DFT results

Calculations on SO3 in P21/c (+2% uniaxial strain along [001]) with v2-sregTM yield a calculated smallest direct gap of 5.832 eV.

Calculations on Mg3TaS4 in Cmmm, no. 65 with MACE-MPA-0 (machine-learned potential) yield a volume of 17.2 Å³/atom.

Calculations on Sc2Zr6SO in Fm-3m, no. 225 with DFT-r2SCAN yield a lattice constant a of 9.438 Å, a density of 5.414 g/cm³ and a mean distance to the nearest neighbour of 2.474 Å.

With rev-vdW-DF2, we obtain for Al2IBr in C2/m, no. 12 a volume of 35.9 Å³/atom.

Calculations on Ga2B2P3Sb in R3m, no. 160 with DFT-r2SCAN yield a volume of 17.6 Å³/atom.

With SCAN, we obtain for NiPt2 in Cmmm, no. 65 (remark: doubtful: it includes the strain energy of another functional's geometry) a formation energy of -0.14 eV/atom.

Calculations on Zr2Ir3CuSi4 in P-4m2 (+3% biaxial strain in the (001) plane) with DFT-r2SCAN yield a volume of 15.8 Å³/atom.

With r2SCAN+D3(BJ)-ATM, we obtain for C12H12Cl4CuN2 in P-1, no. 2 a largest spin moment on one atom of 0.553 μB.